First-principles data

When Hf2PtGa in Pmmm is calculated with r²SCAN (remark: doubtful: it includes the strain energy of another functional's geometry), the E_f is -0.72 eV per atom.

We ran GGA-PBEsol on FeNiO2 in C2/m and found that its E_f is -0.79 eV per atom.

When FeMnRh₂ in P4/mmm, tetragonal is calculated with MACE-MPA-0 (machine-learned potential), the E_f is -0.14 eV per atom.

When HgTe (cubic, F-43m) is measured, the formation enthalpy is -32.2 kJ/mol (298 K). When B1 mercury telluride (started as P3121) is calculated with rSCAN (remark: doubtful: the cell's symmetry or starting geometry may have kept it from a lower structure), the E_f is -0.05 eV per atom.

When Mn₆ScSn₆ in P6/mmm, hexagonal is calculated with GGA-PBE, the E_f is -0.12 eV per atom.

We ran MACE-MPA-0 (machine-learned potential) on In2GaSb2As in Imm2 and found that its E_f is -0.15 eV per atom.

When TaNbP2 in Imm2 is calculated with r²SCAN, the E_f is -1.07 eV per atom.

When VMn6SbO12 in C2/m is calculated with PBE+U, the E_f is -1.94 eV per atom.